DFT results

At the LAK ΔSCF on r2SCAN geometries level, a Ti atom (bonded to 3 N at 2.01 to 2.10 Å and 2 O at 2.02 to 2.19 Å; 2.0 Å from the defect's centre; in the electrode's outer plane) at an O vacancy (0.9 Å outside the electrode's outer plane) in a stack of monoclinic HfO2(001) between TiN(111) electrodes (remark: atoms' shifts narrowly missed their lab check; one small model of the interface) shows a ΔEB(Ti 2p) relative to the same atom in the defect-free system of -0.32 eV.

At the r2SCAN ΔSCF level, the Ti_Ga-Ca_Ga associate in beta-Ga2O3 (charge 0, on the Ga site with 6 O at 1.94 to 2.07 Å, atom: Ti with 6 O at 1.81 to 2.11 Å, part of the defect) (remark: such values missed their lab check, which had only other elements) shows a ΔEB(Ti 2p) relative to Ti_Ga (q = +1) of -0.56 eV, an initial-state Ti 2p binding-energy shift with respect to the Ti_Ga defect with charge +1 of -0.66 eV and a final-state relaxation contribution to the Ti 2p BE shift (reference: Ti on the Ga sublattice at charge +1) of 0.10 eV.